DFT results

Crystal  Space group  Case  Functional  Remark  Result
MoVS4  -  2D sheet, uniaxial strain of -1% in the sheet plane, transverse to the shortest primitive vector  MACE-MPA-0 (machine-learned potential)  -  energy relative to the unstrained cell 1.016 meV/atom; uniaxial stress, positive in tension -1.120 N/m
trigonal MgZn2O3  P3m1  (0001) in-plane biaxial strain of -3%  CHGNet 0.3.0 (machine-learned potential)  -  energy relative to the unstrained cell 12.45 meV/atom; mean in-plane stress, positive in tension -5.523 GPa
trigonal AlBN2  P3m1  under +0.75% shear between [1-100] and [11-20]  DFT (PBE)  -  energy relative to the unstrained cell 0.186 meV/atom; shear stress 0.939 GPa
L21 MnNi2Sn  -  +2% [110] uniaxial strain, lateral dimensions fixed  MACE-MPA-0 (machine-learned potential)  -  energy relative to the unstrained cell 3.997 meV/atom; uniaxial stress, positive in tension 4.462 GPa
hexagonal W3AlC2  P6_3/mmc  under +1.12% shear between [11-20] and [0001]  PET-OMAD-S (machine-learned potential)  -  energy relative to the unstrained cell 0.568 meV/atom; shear stress 1.332 GPa
rutile GeO2  P42/mnm  -1.6% uniaxial strain along [100]  rigid-ion Morse (force field)  -  energy relative to the unstrained cell 2.556 meV/atom; uniaxial stress, positive in tension -5.436 GPa
Hf4ZrC2N3  Imm2  +3% biaxial strain in the (001) plane  DFT (PBE)  doubtful  energy relative to the unstrained cell 34.97 meV/atom
rhombohedral Cd3Zn2S5  R3m  +2% [11-20] uniaxial strain, lateral dimensions fixed  Stillinger-Weber (force field)  -  energy relative to the unstrained cell 3.614 meV/atom; uniaxial stress, positive in tension 2.575 GPa
tetragonal Fe2Co3Ni3  P4mm  (110) in-plane biaxial strain of +4.5%  MACE-MPA-0 (machine-learned potential)  -  energy relative to the unstrained cell 45.60 meV/atom; mean in-plane stress, positive in tension 13.62 GPa
monoclinic BaPI  Cc  (010) in-plane biaxial strain of +1.6%  DFT (PBE)  -  energy relative to the unstrained cell 2.419 meV/atom; mean in-plane stress, positive in tension 0.655 GPa
MgSn5O6  P4mm  -1.5% biaxial strain in the (001) plane  rev-vdW-DF2  -  energy relative to the unstrained cell 4.580 meV/atom; mean in-plane stress, positive in tension -2.629 GPa
hexagonal gallium(II) sulfide  -  +3% (0001) biaxial strain, out-of-plane dimension fixed  PET-MAD-S 1.6+D3(BJ) (machine-learned potential)  -  energy relative to the unstrained cell 17.48 meV/atom; mean in-plane stress, positive in tension 4.045 GPa
monoclinic Sc2GaN3  C2/m  -3% [100] uniaxial strain, lateral dimensions fixed  PET-MAD-S 1.6 (machine-learned potential)  -  energy relative to the unstrained cell 13.83 meV/atom; uniaxial stress, positive in tension -14.12 GPa
orthorhombic CuCoNi2Al4  Pmmm  uniaxial strain ∥ [010]: -2%  PET-OMat-S (machine-learned potential)  -  energy relative to the unstrained cell 1.235 meV/atom; uniaxial stress, positive in tension -1.724 GPa
tetragonal Na4H3F  P4/mmm  under +1.5% shear between [110] and [001]  DFT (r2SCAN)  -  energy relative to the unstrained cell 0.201 meV/atom; shear stress 0.362 GPa
ZnTe  F-43m  -3% uniaxial strain along [110]  MACE-MPA-0 (machine-learned potential)  -  energy relative to the unstrained cell 4.960 meV/atom; uniaxial stress, positive in tension -1.783 GPa